r²SCAN gives an O atom (bonded to 1 In and 3 Zn; 3.82 Å from the defect) at interstitial H (charge -1; as H on metal; nearest metals Zn at 1.6 Å, Zn at 1.7 Å, Zn at 3.0 Å, Ga at 3.1 Å and Zn at 3.2 Å) in amorphous InGaZnO4 (remark: not checked against measurements; a learned potential made the glass; usually not the lowest form at this charge; without the cell's charged background, about 0.2 eV higher per unit of positive charge; with the core hole its sign may differ) an initial-state O 1s binding-energy shift (relative to its element's mean in the defect-free film) of 0.20 eV and an initial-state O 1s binding-energy shift (relative to the same atom without the defect) of -0.01 eV.